DFT results

r²SCAN predicts that AgBiO2 [R-3m] has a volume of 18.4 Å³ per atom.